DFT (r2SCAN) gives PtRhWV [Pmmm] a volume of 14.3 Å³ per atom.